{"formula": "CH3NC(CH2)O on Ru(10-11)", "xc": "optB88-vdW//rev-vdW-DF2", "remark": "the same calculation in rev-vdW-DF2 missed its lab check", "formation energy (against CH4(g), H2O(g), NH3(g) and H2(g)) [eV]": 1.83}
{"formula": "AlH(N(CH3)3)/Mo(110)", "xc": "rev-vdW-DF2", "remark": "this method missed its lab check", "formation energy (against Al(s), CH4(g), NH3(g) and H2(g)) [eV]": 0.15}
{"formula": "CF2 on Ir(211)", "xc": "optB88-vdW//rev-vdW-DF2", "remark": "the same calculation in rev-vdW-DF2 missed its lab check", "formation energy (against HF(g), CH4(g) and H2(g)) [eV]": 1.28}
{"formula": "CH3C(CH3)NH2 adsorbed on Rh(111)", "xc": "rev-vdW-DF2", "remark": "this method missed its lab check", "formation energy (against CH4(g), NH3(g) and H2(g)) [eV]": 1.05}